Computed values

hybrid DFT (HSE06) run on Al2O3 on In0.5Ga0.5As(001) with As termination, As atom (bonded to 1 S at 2.39 Å, 1 Ga at 2.60 Å and 1 In at 2.69 Å; bonded to the added S; 0.9 Å into the In0.5Ga0.5As from the interface) at an As dangling bond (backed by one As, one Ga and one In) with S in place of the As (charge 0; 1.3 Å into the In0.5Ga0.5As from the interface) in a stack (remark: one small model of the interface; the alloy is an ordered stand-in) finished: ground-state intrinsic atomic orbital charge q_IAO of As = 0.00 e
hybrid DFT (HSE06) run on 4H-SiC (space group P63mc), P on C's site next to P on Si's site, 4H polytype, charge +1, spin 1/2, on the hexagonal site of C and the quasi-cubic site of Si, about Cs symmetry, nucleus: Si with 4 C at 1.88 to 1.89 Å, 2.77 Å from the atom with the most spin, mean of 2 alike (remark: this charge is never the stable one) finished: spin density integrated over the atom's Voronoi cell = 0.045 electrons, s contribution to the site's PAW-sphere spin magnetisation = 0.002 electrons, N_p↑ − N_p↓ in the atom's PAW sphere = 0.002 electrons, N_d↑ − N_d↓ in the atom's PAW sphere = 0.009 electrons
hybrid DFT (HSE06) run on β-Ga2O3, (H_i + O_i) complex, M_tot = 0 μ_B at q = +1, M_tot = 1 μ_B at q = 0 (remark: a lower electronic state was found; one charge is never the lowest (negative U); one vibration describes it poorly; the host also self-traps holes; from an extrapolated curve; such barriers missed their lab check, and real ones can be far lower) finished: Marcus barrier height for hole trapping at the defect with charge 0 = 0.08 eV
ωB97M(2) with measured sublimation enthalpies run on reaction 1/2 [Cu(iPr-amd)]2(g) + 7/6 AlCl3(g) → Cu(s) + 7/6 AlCl(g) + CH3CH(CH3)NCHCH3(g) + 2/3 CH2CCH2(g) + HCN(g) + 7/3 HCl(g), iPr-amd: N,N'-diisopropylacetamidinate (remark: the same calculation in ωB97M-V missed its lab check) finished: ΔH_298K for the reaction = 7.48 eV
binary-encounter-Bethe (BEB) theory on G0W0 levels//ωB97X-D3(BJ) run on gaseous tBuNH2, name: tert-butylamine (remark: this method missed its lab check) finished: peak total electron-impact ionisation cross-section = 14.5 Å²
rev-vdW-DF2 run on reaction Al(N(CH3)2)2* → Al(N(CH3)2)* + N(CH3)2* on Al/Cu-terminated θ-CuAl2(101) (remark: the surface itself rearranges) finished: Al-N separation at the saddle point for the dissociating bond = 2.91 angstrom, absolute value of the transition-state imaginary frequency, frozen slab = 56 cm^-1, total net Bader charge of the adsorbed species in the TS geometry = -0.62 e, ZPE difference between transition state and initial state = -0.04 eV
DFT (r2SCAN) run on Cd-doped Ge (Fd-3m, 6.8×10²⁰ cm⁻³, 1.56 at.% substitutional Cd), periodic charge-neutral doping, pristine r2SCAN lattice constants, SOC not included, using the L-valley conduction band edge (remark: not checked against measurements) finished: ΔE_C on doping, lowest sublevel of the split edge = 0.045 eV, spectral weight of the lowest level formed by splitting of the conduction band edge E_c = 73 %, shift of the second-lowest split CBM level upon doping = 0.278 eV, fraction of conduction-band-edge spectral weight in the second lowest of the split levels = 13 %
optB86b-vdW on r2SCAN geometries run on TiSi (space group Pnma, #62), Ta_Si (remark: not checked against measurements) finished: solution energy of Ta relative to bulk Ta and bulk Si = 3.36 eV
r2SCAN+rVV10 run on α-cristobalite SiO2(101) with 4.9 single silanols per nm², band of the O-H stretch of hydrogen-bonded OH bonded to Si (one mode per cell) at the reacting site after the step In-O-H* + HfCl4 → In-O-HfCl3* + HCl (earlier: InMe3 binds at O-H and loses Me as CH4, then H2O replaces the grafted group's Me with OH, releasing CH4 (twice)), 1.6 nm² cell (remark: such values missed their lab check in r2SCAN+rVV10; the product may have lower forms; rough for a hydrogen-bonded group) finished: anharmonicity-corrected wavenumber (Morse model) = 2965 cm^-1
LAK on r2SCAN geometries run on amorphous InGaZnO4 generated with a cooling rate of 270 K/ps, In atom (neighbours O at 2.09, 2.15, 2.17 and 2.19 Å; nearest metal Zn at 2.97 Å; 2.38 Å from the defect) at an O vacancy holding one H (charge 0; as H on metal; the missing O was bonded to 1 In, 1 Ga and 2 Zn; nearest metals Ga at 1.8 Å, Zn at 1.9 Å, Zn at 2.2 Å, In at 2.4 Å and Zn at 3.4 Å) (remark: a learned potential made the glass; it may ionize in a larger cell; this form is never the stable one in HSE06) finished: atomic s spin population ρ_s in the PAW sphere = 0.045 electrons, n_p↑ − n_p↓ within the atomic PAW sphere = 0.030 electrons, d component of the site-projected spin magnetisation (PAW sphere) = 0.008 electrons
DFT (LDA) run on perovskite-type CaTiO3/CaHfO3 superlattice with (111) interfaces, layers 1 and 1 cation planes thick, unstressed P21/c cell, pseudo-cubic axes ordered a ≤ b ≤ c (remark: not checked against measurements) finished: lattice parameter a = 3.845 angstrom, lattice parameter b = 3.860 angstrom, lattice parameter c = 3.860 angstrom, volume per f.u. = 57.26 Å³, mean angle subtended at a shared anion by adjacent octahedral cations = 148.6 °, maximum deviation of the cell angles from 90° = 1.7 °
r2SCAN+rVV10//rev-vdW-DF2 run on reaction Al(CH3CH(CH2)CH3)3(g) + Ru(EtCp)2(g) → RuAl(s) + 7/4 EtCpH(g) + 3 CH3C(CH2)CH3(g) + 7/8 C2H4(g), EtCpH: 1-ethylcyclopentadiene (remark: this method missed its lab check, putting depositions too far uphill) finished: reaction energy without zero-point or thermal corrections = 1.42 eV, reaction Gibbs energy at 200 °C with all gaseous species at partial pressures of 1 bar = -1.81 eV, reaction Gibbs energy at 300 °C with all gaseous species at partial pressures of 1 bar = -2.42 eV, reaction Gibbs energy at 400 °C with all gaseous species at partial pressures of 1 bar = -3.03 eV
DFT-PBEsol run on Sb solute atom in the [001]-tilt Σ5 (310) symmetric grain boundary of bcc Mo, one impurity atom per 0.78 nm² (remark: only its sign in r2SCAN was checked against measurements) finished: ΔW_sep per solute atom (Rice-Wang), as-cleaved solute site, negative for embrittlement = -2.44 eV
r2SCAN+rVV10 run on a-Si:H (10% H, H12Si108 cell), reaction Si-H + H2S → Si-SH + H2 of one molecule with one Si-H bond, at one 1.49 Å bond picked as typical, with the attacked Si bonded to 2 H and 2 Si, and the leaving H to 1 Si, at the transition state (remark: a learned potential made the glass) finished: QTAIM charge of the attacked Si center = 1.43 e, q_Bader(leaving H) = -0.48 e, Bader charge of the sulfur from the molecule = -0.41 e, transferred-H Bader charge = 0.18 e
HSE06 on r2SCAN geometries run on a-In–Ga–Zn–O with cation ratio In:Ga:Zn = 1:2:1, Ga atom (bonded to 4 O; to 5 O without the defect; 2.38 Å from the defect) at interstitial H (charge +1; as a hydroxyl; nearest metals Ga at 2.3 Å, Ga at 2.4 Å, In at 2.8 Å, Ga at 2.9 Å and In at 3.0 Å) (remark: such values missed their lab check; a learned potential made the glass; includes a lasting rearrangement of the glass) finished: ⁷¹Ga quadrupolar coupling constant C_Q = 10.0 MHz
RPBE//r2SCAN+rVV10 run on Ge(001)-(2×1):H, reaction H* + H* → H2(g) (recombinative desorption) at facing atoms of two dimer rows (Ge-H and Sn-H), slab model with a 2.56 nm² lateral cell (remark: not checked against measurements) finished: energy change of reaction, final state = separated products = 1.00 eV, ΔE(ads. products), pre-desorption reaction energy = 1.05 eV, E_des of the gaseous product = -0.04 eV
transition-state theory on r2SCAN+rVV10 run on pristine In0.5Ga0.5As(110), etch step HF(g) → F (on 1 Ga) + H (on 1 As) (HF splitting its H-F bond, starting over Ga and As), simulation box with 1.46 nm² in-plane area (remark: not checked against measurements; the alloy is an ordered stand-in) finished: common logarithm of the rate coefficient in s⁻¹ for crossing the barrier from the adsorbed state at 25 °C = 9.4, common logarithm of the rate coefficient in s⁻¹ for crossing the barrier from the adsorbed state at 250 °C = 10.6, common logarithm of the rate coefficient in s⁻¹ for crossing the barrier from the adsorbed state at 600 °C = 11.3
transition-state theory with Eckart tunneling on PW6B95-D3(BJ)//ωB97X-D3(BJ) run on the gas-phase ligand exchange VCl4 + SiH2I2 → VCl3I + SiH2ClI (remark: not checked against measurements) finished: log10 k at 100 °C (high-pressure limit, k in cm³ molecule⁻¹ s⁻¹) = -26.4, log10 k at 200 °C (high-pressure limit, k in cm³ molecule⁻¹ s⁻¹) = -24.0, log10 k at 300 °C (high-pressure limit, k in cm³ molecule⁻¹ s⁻¹) = -22.3, log10 k at 400 °C (high-pressure limit, k in cm³ molecule⁻¹ s⁻¹) = -21.2
RPA@PBEsol//r2SCAN+rVV10 run on Ge(110), with one H on each top Ge atom, after adsorbing 4.4 HCl per nm², reaction HCl(g) → HCl(surface, split or whole), 1.36 nm² cell (remark: r2SCAN+rVV10 missed its lab check on metals; a rebuilt layer, which a real surface needn't reach) finished: average ΔE of reaction over the coverage range from zero to the present coverage = -0.14 eV
hybrid DFT (HSE06) run on monoclinic HfO2 (space group P21/c), Mg on Hf's site next to Nb on Hf's site, charge -2, spin 1/2, about C1 symmetry finished: total spin population on the Hf atoms = 0.03 electrons, total spin population on the Mg atoms = 0.00 electrons, total spin population on the Nb atoms = 0.77 electrons, total spin population on the O atoms = 0.19 electrons
r2SCAN+rVV10 run on adsorbed diethylzinc on clean GaP(110), intact molecule, surface coverage 0.80 nm^-2 (remark: at best metastable, as a reacted form is lower in r2SCAN+rVV10) finished: shortest Zn_ads–Ga_surf bond distance = 2.78 angstrom, shortest Zn_ads–P_surf bond distance = 2.48 angstrom, shortest C_ads–Ga_surf bond distance = 2.28 angstrom, maximum change in Zn–C bond length upon adsorption = 0.213 angstrom, maximum change in C–C bond length upon adsorption = 0.020 angstrom, maximum change in C–H bond length upon adsorption = 0.010 angstrom
rev-vdW-DF2 run on SiH2Cl on Si-terminated CoSi2(111) with 0.7 iPr-DAD nm⁻² preadsorbed, 1.49 nm² cell, iPr-dad: 1,4-diisopropyl-1,4-diazabutadiene (remark: this method missed its lab check on clean surfaces; the clean surface's cell may differ in width) finished: adsorption energy relative to that on the clean surface (positive = destabilized) = -0.16 eV
hybrid DFT (HSE06) run on nitrogen substituting for oxygen near the interface of amorphous HfO2 on amorphous InGa3Zn2O8, mixed Ga/Hf/Zn coordination (1/1/1), 0.6 Å inside a-InGa3Zn2O8 from interface 1 (remark: one site in one model; one charge is only metastable; the glass itself may hold the carrier; includes a wider rearrangement of the stack; not converged with the cell's size; this method missed its lab check; includes rebonding) finished: mass-weighted structural difference between the equilibrium geometries in charge states +1 and 0 = 23.2 amu^½ Å
DFT (r2SCAN) run on AlP (space group F-43m, #216), fluorine interstitial at the P-core 30-degree Shockley partial, Burgers vector 1/6⟨112⟩, line along ⟨110⟩, glide plane (111), core structure: glide set, with its core atoms paired along the line, one defect per 15.5 Å of line (remark: not checked against measurements) finished: Fermi level above the bulk VBM at which the defect in the bulk changes between charge states +1 and -1 = 0.33 eV
DFT-PBEsol run on polar orthorhombic HfO2 (space group Pca2_1) with 6.25% of the cations replaced by Gd and 3.12% of the anions replaced by F, stress-free boundary conditions, one quasirandom Hf30Gd2O62F2 simulation cell, whole-cell polarization switching that swaps polar and spacer layers (remark: the same calculation in r2SCAN+rVV10 missed its lab check; another path to the same state is lower; real films switch at far lower fields) finished: intrinsic switching field from the maximum slope of the energy path, forward = 15.3 MV/cm, intrinsic coercive field for backward switching, from the steepest slope of the energy path = 11.1 MV/cm
DFT (r2SCAN) run on N vacancy near the pseudomorphic Al0.25Ga0.75N/GaN(0001) interface, 1.0 Å into the Al0.25Ga0.75N from interface 1, the Ga face, (0001), of GaN against Al0.25Ga0.75N, total charge +1, reaction: the N vacancy + H2 → 2 H on its cations (remark: one path at one site in one model; only H's modes are counted; not checked against measurements) finished: zero-point vibrational energy (ZPVE) correction to the forward barrier height, with H = -0.098 eV, ZPE(TS) − ZPE(initial state), D isotope = -0.069 eV, ΔE_ZPE,rev (H) = -0.033 eV, ZPVE correction to the reverse reaction barrier with D = -0.023 eV, ΔZPE of reaction for H = -0.065 eV, zero-point energy contribution to ΔE of reaction, with deuterium = -0.046 eV
RPBE on rescaled r2SCAN geometries run on W2C (space group P-31m, #162), F_i migration (remark: not checked against measurements; reaching this path from the most stable site may cost more) finished: migration energy E_m within the (001) plane excluding ZPE = 1.09 eV, diffusion barrier in the (001) plane with r2SCAN zero-point correction = 1.10 eV
r2SCAN+rVV10 run on bare Ir(111) surface, gain peak (mostly the C-H stretch of CH bonded to two C and Ir; the lower in wavenumber of 2 such) in the infrared difference spectrum (after less before, reacting groups only, field normal to the surface, 20 cm-1 line width) of the step RuCp2 → Ru(C5H5)* + C5H5*, computational cell 1.0 nm² in area (remark: such values missed their lab check in r2SCAN+rVV10; the product may have lower forms) finished: vibrational frequency in the harmonic approximation = 3096 cm^-1
r2SCAN on r2SCAN+rVV10 geometries run on hydroxylated α-Al2O3(0001) (5.1 terminal OH/nm², 5.1 bridging OH/nm²), C atom (bonded to O and 2 C; one of 2 alike) of intact adsorbed acetylacetone (enol), at a coverage of 0.73/nm² (remark: a bond of the surface opens) finished: Bader charge on C in the ground state = 0.59 e
ωB97X-D3(BJ) run on transition state of the gas-phase ligand exchange Al(N(CH3)2)3 + Si2H6 → AlH(N(CH3)2)2 + CH3N(CH3)SiH2SiH3, on the singlet potential energy surface finished: modulus of the imaginary frequency ω‡ = 97 cm^-1, length of the additional Al-Si bond between the two reactants = 2.72 angstrom, Mayer bond order of the extra aluminum–silicon bond connecting the two reactant fragments = 0.21, sum of Hirshfeld charges on the atoms of the first reactant = 0.08 e
DFT (r2SCAN) run on a Si dangling bond (backed by two Si and one O) near the interface of SiO2 on Si(001), 1.2 Å into the Si from interface 1, total charge +1, reaction: Si-H + H in a bond of the channel → bare Si + H2 (remark: one path at one site in one model; the same calculation in HSE06 missed its lab check) finished: reverse reaction barrier = 0.71 eV
r2SCAN ΔSCF run on ZrSiO4 (space group I41/amd, #141), (Y_Zr + V_O) complex, charge -1, atom: Si with 3 O at 1.67 to 1.69 Å, 1.4 Å from the defect (remark: such values missed their lab check; the frozen core may make Si's shifts 10 to 20% too large) finished: ΔE_B(Si 2p) relative to the perfect crystal = -1.51 eV, initial-state contribution to the Si 2p core-level shift relative to the perfect crystal = -0.89 eV, final-state term of the Si 2p CLS (referenced to the defect-free bulk) = -0.62 eV